Simulation summary

[CCSD(T)//ωB97X-D3(BJ)] dissociative electron attachment to gas-phase TiCl4(AsH3) yielding Cl⁻ and TiCl3(AsH3) (remark: not checked against measurements; some of this molecule's thresholds have a large triples correction): thermochemical threshold at 0 K = -0.09 eV
[rev-vdW-DF2] a bilayer of PtSSe (S-Pt-Se from the bottom) on PtSSe (Se-Pt-S from the bottom) sliding from AcB CbA to AcB AcB stacking, sites lettered from the bottom, anions in capitals (remark: not checked against measurements; sensitive to the choice of valence shells): interlayer binding energy (in AcB AcB stacking) = 26.30 meV/Å², sliding barrier (out of AcB AcB stacking) = 90.77 meV per unit cell, sliding barrier per area (out of AcB AcB stacking) = 7.964 meV/Å², sliding barrier (out of AcB CbA stacking) = 4.89 meV per unit cell, peak interlayer shear stress (out of AcB AcB stacking) = 1742 MPa
[r2SCAN] amorphous multicomponent oxide with In, Ga and Zn cations in a mole ratio of 3:2:1, O atom (bonded to 3 In and 1 Ga; to 2 In and 1 Ga without the defect; 3.89 Å from the defect) at an O vacancy (charge +2; the missing O was bonded to 1 In and 2 Ga; nearest metals Ga at 1.9 Å, Ga at 2.1 Å, In at 2.1 Å, In at 3.3 Å and Ga at 3.5 Å) (remark: not checked against measurements; a learned potential made the glass; includes a lasting rearrangement of the glass; without the cell's charged background, about 0.2 eV higher per unit of positive charge; with the core hole its sign may differ): initial-state contribution to the O 1s binding energy shift from the average over O atoms in the defect-free film = -0.02 eV, initial-state O 1s core-level binding energy shift relative to the same atom in the defect-free structure = -0.10 eV
[r2SCAN+rVV10] InF3(01-12), ligand transfer F* + TiCl4 → Cl* + TiFCl3, which hands Cl to a top In atom (originally bonded to 6 F; already with 2 Cl in place of as many F), periodic surface cell, 1.17 nm² in area (remark: the ligand ends on another atom): change in zero-point energy from the separated reactants to the separated products = 0.00 eV
[PBEsol] diffusion of the interstitial H along the Σ3 (112)[1-10] symmetric tilt grain boundary in CsCl-type RuAl (remark: not checked against measurements): defect segregation energy, E_seg, from the RuAl bulk to the boundary (negative for attraction) = -0.35 eV
[harmonic transition-state theory on r2SCAN+rVV10//rev-vdW-DF2] loss of one H atom from adsorbed CH3C(O)O to the Ir(100) surface, leaving CH2C(O)O* and H* (remark: the same calculation in rev-vdW-DF2 missed its lab check on barriers): log10(kf/s⁻¹) at 200 °C = 4.6, log10(kf/s⁻¹) at 300 °C = 5.8, log10(kf/s⁻¹) at 400 °C = 6.6, 300 °C reverse rate constant per site at unit coverages, log10(k/s⁻¹) = 3.6
[PBEsol] adsorbate-free β-Si3N4(0001) surface, band of the symmetric C-H stretch of CH3 bonded to N (one mode per cell) at the reacting site after the step SiMe3(NMe2) → SiMe3* + NMe2*, computational cell 1.5 nm² in area (remark: the product may have lower forms): avg. bond length (stretching bonds) = 1.109 Å
[r2SCAN] GaSb (space group F-43m) doped with Be to 1.1×10²¹ cm⁻³ (6.25% substitution of Ga), ordered neutral dopants, r2SCAN+rVV10 lattice parameters of the pristine host, spin-orbit coupling neglected (remark: not checked against measurements): number of free holes per dopant atom = 1
[r2SCAN] amorphous In-Ga mixed oxide with a molar In-to-Ga ratio of 1:1, In atom (bonded to 6 O; 2.87 Å from the defect) at interstitial H (charge +1; as a hydroxyl; nearest metals Ga at 2.3 Å, Ga at 2.4 Å, Ga at 2.7 Å, Ga at 2.8 Å and In at 2.9 Å) (remark: such values missed their lab check, which had only other elements; a learned potential made the glass): ¹¹⁵In quadrupolar coupling constant C_Q = 154 MHz, EFG tensor asymmetry = 0.40
[RPBE + harmonic transition-state theory on rescaled r2SCAN geometries and vibrations] TiSi (Pnma), Br migration by the interstitial mechanism, at rest Br takes a site of Si and pushes that atom out, in the fastest direction, along [010], under 1 bar of Br2, as if the solution stayed dilute and no compound formed (remark: not checked against measurements; the lowest interstitial has a host atom off its site, which may take a high barrier to reach; in the undisturbed crystal it would dissolve less, bind to vacancies more strongly and perhaps move faster; the small cell strains the interstitial, raising its energy; the small cell strains the saddle, raising its energy; one saddle of the network is mostly a move of host atoms, with an assumed prefactor; reaching this path from the most stable site may cost more): common logarithm of the permeability coefficient in atoms per metre per second at 100 °C = -89.5, common logarithm of the permeability coefficient in atoms per metre per second at 400 °C = -42.1, common logarithm of the permeability coefficient in atoms per metre per second at 800 °C = -20.0
[ωB97M-V/SMD//B3LYP-D4] the second transition state in the aqueous cleavage of the Si-O bond of SiF3-OB(OH)2 (a cluster model of borosilicate glass) by acid hydrolysis with H3O⁺, 3 further explicit waters, etchant at 1 mol/L, associative path; at this point: H transfer: Wiberg index of the scissile Si–O bond to the leaving group = 0.67, charge of the central Si in Knizia's intrinsic atomic orbital scheme = 2.05 e, IAO partial charge of the leaving oxygen atom = -0.88 e
[DD-r2SCAN] 2H-MoS2 (P63/mmc), Re on Mo's site, net spin 0 μB at charge +1 and 1 μB at charge 0: total mass-weighted distortion ΔQ (+1/0) = 2.26 amu^½ Å, maximum atomic displacement between charge states +1 and 0 = 0.13 Å
[r2SCAN with HSE06 band edges] cubic La2O3, point defect Ta_i, growth conditions chosen to minimise the dopant's formation energy, Ta chemical potential 0 eV referenced to the element (remark: a lower state may be missing; an unsure finite-size correction; not checked against measurements): defect formation energy of the +5 charge state for EF at the valence band edge = -12.75 eV, defect formation energy of the +4 charge state for EF at the valence band edge = -9.64 eV, defect formation energy E^f for a mid-gap Fermi level = -0.44 eV
[HSE06 on r2SCAN geometries] amorphous In-Ga-Zn oxide (In:Ga:Zn = 2:1:2), O atom (bonded to 1 In, 1 Ga and 2 Zn; 3.31 Å from the defect) at an O vacancy with one H 3.5 Å away (charge -1; as H on metal; the missing O was bonded to 2 In and 1 Zn; the metals nearest to the vacant site are In at 1.6 Å, Zn at 1.7 Å, Zn at 1.8 Å, In at 3.6 Å and Zn at 4.0 Å) (remark: such values missed their lab check; a learned potential made the glass; metals trap two of the electrons, and in HSE06 such forms are almost never as stable as charge +1): ¹⁷O quadrupole coupling constant (C_Q) = 2.54 MHz
[PBEsol on HSE06 geometries] w-AlN, Ga_Al-Ti_Al, 0 charge state, S = 1/2, symmetry close to C1: summed spin population Σρ(Al) = 0.09 electrons, summed spin population Σρ(Ga) = 0.01 electrons, summed spin population Σρ(N) = 0.11 electrons, summed spin population Σρ(Ti) = 0.79 electrons
[r2SCAN+rVV10] 4-layer GaSe with AbbA BccB CbbC AccA stacking, site letters run upward through the stack, cations lowercase and anions uppercase (remark: not checked against measurements): ⟨φ⟩_2 − ⟨φ⟩_1 (layer averages of the electrostatic potential at the atoms, numbered from the lowest layer) = -11.2 mV, interlayer charge transfer (electrons moving from layer 1 up to layer 2) = 0.60 ×10¹² cm⁻², ⟨φ⟩_3 − ⟨φ⟩_2 (layer averages of the electrostatic potential at the atoms, numbered from the lowest layer) = 0.0 mV, interlayer charge transfer (electrons moving from layer 2 up to layer 3) = 0.00 ×10¹² cm⁻², ⟨φ⟩_4 − ⟨φ⟩_3 (layer averages of the electrostatic potential at the atoms, numbered from the lowest layer) = 11.2 mV, interlayer charge transfer (electrons moving from layer 3 up to layer 4) = -0.60 ×10¹² cm⁻²
[HSE06] O vacancy with extra NH, near the a-HfO2/a-InGa3Zn2O8 interface, in the amorphous InGa3Zn2O8, 0.7 Å away from interface 1 (remark: one site in one model; the glass itself may hold the carrier; the passivant doesn't stay bonded at the defect; includes a wider rearrangement of the stack; this method missed its lab check): thermodynamic charge-state transition energy (+5/0) measured from the valence band top of amorphous InGa3Zn2O8 = 2.31 eV
[transition-state theory on r2SCAN+rVV10] fluorinated (-111) surface of monoclinic HfO2 with 18.3 F atoms per nm², ligand transfer F* + SiCl(CH3)3 → Cl* + SiF(CH3)3, which hands Cl to a top Hf atom (originally bonded to 5 F and 3 O), periodic surface cell, 1.31 nm² in area (remark: this method missed its lab check on barriers; a lower path may exist; a surface atom is also pulled from its site; the starting site has a lower form; the surface is metastable, as it has a lower form): log10 of the rate per vacant site in s⁻¹ for barrier crossing from the gas phase, 1 Torr and 150 °C = -12.1, log10 of the rate per vacant site in s⁻¹ for barrier crossing from the gas phase, 1 Torr and 250 °C = -9.8, log10 of the rate per vacant site in s⁻¹ for barrier crossing from the gas phase, 1 Torr and 350 °C = -8.2, log10 of the rate constant (s⁻¹) from the adsorbed state at 150 °C = -6.9, log10 of the rate constant (s⁻¹) from the adsorbed state at 250 °C = -3.4, log10 of the rate constant (s⁻¹) from the adsorbed state at 350 °C = -1.0
[r2SCAN] C-type Y2O3, point defect Ni_Y, yttrium site having 6 oxygen neighbours, mean distance 2.28 Å, excess of spin-up over spin-down worth 2 μB at charge -1 and 1 μB at charge -2, charge -1 relaxed to a metastable form (remark: one vibration describes it poorly; from an extrapolated curve; such barriers missed their lab check, and real ones can be far lower): Marcus barrier height for electron trapping at the defect with charge -1 = 0.05 eV
[HSE06] α-Al2O3, Ca_Al-Cu_i, charge -1, spin 1/2, about C3 symmetry, nucleus: O with 3 Al at 1.78 to 1.85 Å and 1 Ca at 2.47 Å, 1.78 Å from the atom with the most spin, mean of 3 alike (remark: this charge is never the stable one): smallest-magnitude principal value of the ¹⁷O hyperfine tensor = -34.5 MHz, ¹⁷O HFC principal value Aii (second largest in magnitude) = -34.8 MHz, ¹⁷O principal hyperfine coupling constant (largest in magnitude) = -44.8 MHz, core-polarization contribution to the ¹⁷O isotropic hyperfine coupling constant = 1.80 MHz
[HSE06 (partly with r2SCAN force constants) + T-matrix] ZB GaAs, point defect Cu_i, charge state +1 (remark: not checked against measurements; the defect's scattering is probably a little low; a charged defect's resonance can depend on the cell's size; rough, as it relaxed to another structure than r2SCAN's; that move may be an artifact of one k-point): lowest phonon resonance frequency (sharp or broad resonance) in the scattering phase shifts = 1.5 THz
[harmonic transition-state theory on r2SCAN+rVV10//rev-vdW-DF2] the reaction SiH3N(CH3)2* → N(CH3)2* + SiH3* on Si-terminated IrSi(011) (axes b < a < c) precovered with 3.8 N(CH3)2 per nm², 1.57 nm² cell (remark: the same calculation in rev-vdW-DF2 missed its lab check on clean surfaces' barriers; the layer rearranges into a higher form than its reference, and a lower one may exist; it may split as it lands; only an estimate, as no saddle converged; may be too fast, as any rise to the separated fragments isn't counted): log10(kf/s⁻¹) at 200 °C = 11.9, log10(kf/s⁻¹) at 300 °C = 12.0, log10(kf/s⁻¹) at 400 °C = 12.1
[rev-vdW-DF2] Al(CH3)2Cl* + NiCl2* → Al(CH3)2Cl2* + NiCl* step on the (10-11) surface of Ni2Al3 with Al termination (remark: this method puts whole depositions too far uphill): ΔE_rxn (species adsorbed separately) = 0.07 eV
[TASK] near-interfacial H_i defect in an a-Al2O3/a-Si3N4 stack, distance to interface 2 = 4.0 Å, in a-Si3N4, CN(N) = 1 at q = +1, CN(N) = 1 at q = -1 (remark: one site in one model; the H stays a proton, with its electrons on the stack's own atoms; the same calculation in HSE06 missed its lab check): thermodynamic charge-state transition energy (+1/-1) measured from the valence band top of amorphous Si3N4 = 2.29 eV